Computed values

Ag3Sn in Pmmn, D0a structure, axes b < c < a, in shear on (001) along [010], other stresses relaxed by r²SCAN => true stress in shear at 13.1% strain 2.41 GPa, true stress in shear at 14% strain 2.24 GPa
silica in P41212, no. 92, low cristobalite, (010)[100] shear, all other stress components relaxed by GGA-PBEsol => true stress in shear at 42% strain 10.7 GPa, true stress in shear at 45.5% strain 12.0 GPa, true stress in shear at 49% strain 13.4 GPa, true stress in shear at 52.5% strain 14.8 GPa
indium phosphide in F-43m, no. 216, ordered alloy with Ge substituting for 1 of 8 In atoms, neutral In7GeP8 supercell, space group F-43m, (111)[11-2] shear, all other stress components relaxed by RPBE => true stress in shear at 1.4% strain 0.29 GPa, true stress in shear at 3.5% strain 0.71 GPa, true stress in shear at 7% strain 1.32 GPa, true stress in shear at 10.5% strain 1.83 GPa, true stress in shear at 14% strain 2.25 GPa, true stress in shear at 17.5% strain 2.62 GPa
AlSb in F-43m, in shear on (111) along [1-10], other stresses relaxed by r²SCAN => true stress in shear at 21% strain 4.57 GPa, true stress in shear at 24.5% strain 4.92 GPa, true stress in shear at 28% strain 5.09 GPa, true stress in shear at 31.5% strain 5.16 GPa, true stress in shear at 35% strain 5.00 GPa
Co in P63/mmc, under a constant hydrostatic pressure of 8 GPa, in shear on (0001) along [1-100], other stresses relaxed, stress and strain counted from the hydrostatic state by r²SCAN => true stress in shear at 1.4% strain 1.50 GPa, true stress in shear at 2.4% strain 1.94 GPa, true stress in shear at 3.5% strain 2.60 GPa, true stress in shear at 5.2% strain 3.56 GPa, true stress in shear at 6.1% strain 3.93 GPa, true stress in shear at 7% strain 4.23 GPa
silicon in P63/mmc, no. 194, hexagonal-diamond structure, in shear on (10-10) along [-12-10], other stresses relaxed by GGA-PBEsol => true stress in shear at 1.4% strain 0.91 GPa, true stress in shear at 3.5% strain 2.24 GPa, true stress in shear at 7% strain 4.19 GPa, true stress in shear at 10.5% strain 5.79 GPa, true stress in shear at 14% strain 7.06 GPa, true stress in shear at 17.5% strain 7.97 GPa
W in Pm-3n, A15 structure, in shear on (001) along [010], other stresses relaxed by RPBE => true stress in shear at 21% strain 19.2 GPa, true stress in shear at 24.5% strain 20.8 GPa, true stress in shear at 28% strain 21.3 GPa, true stress in shear at 31.5% strain 21.2 GPa, true stress in shear at 35% strain 21.2 GPa, true stress in shear at 38.5% strain 20.9 GPa
aluminum arsenide in F-43m, no. 216, pure shear stress on the (110) plane in the [001] direction by r²SCAN => true stress in shear at 21% strain 12.3 GPa, true stress in shear at 24.5% strain 14.1 GPa, true stress in shear at 28% strain 15.6 GPa, true stress in shear at 28.9% strain 15.9 GPa, true stress in shear at 29.8% strain 16.0 GPa
silicon carbide in P63mc, no. 186, 6H, relaxed (pure) shear in the (10-10)[-12-10] system by RPBE => true stress in shear at 21% strain 30.8 GPa, true stress in shear at 24.5% strain 32.5 GPa, true stress in shear at 28% strain 33.2 GPa, true stress in shear at 31.5% strain 32.9 GPa, true stress in shear at 35% strain 31.8 GPa
ruthenium in Fm-3m, no. 225, pure shear stress on the (111) plane in the [-1-12] direction by RPBE (remark: past the first instability in r2SCAN) => true stress in shear at 10.5% strain 15.9 GPa, true stress in shear at 14% strain 20.9 GPa, true stress in shear at 17.5% strain 25.1 GPa, true stress in shear at 21% strain 28.2 GPa, true stress in shear at 24.5% strain 29.4 GPa, true stress in shear at 26.2% strain 29.0 GPa
Ti2AlC in P63/mmc, MAX-phase structure, in shear on (10-10) along [-12-10], other stresses relaxed by RPBE => true stress in shear at 21% strain 17.7 GPa, true stress in shear at 22.8% strain 17.6 GPa, true stress in shear at 24.5% strain 16.6 GPa